Within r²SCAN+U, CrCa2O4 [Pna21] is found to have an effective density of valence states at 300 K of 6.6e+20 per cm³, a distance to the next valence band of its spin of 0.00 eV and a distance to the valence top of the other spin of 0.26 eV.
Within DFT-r2SCAN, Pd6FeTe [P4/mmm] is found to have a shear modulus of 40.1 GPa, a Young's modulus of 111 GPa, a Poisson ratio of 0.38, a density of 11 g/cm³, a hydrostatic bulk modulus of 159 GPa and a universal anisotropy index of 0.72.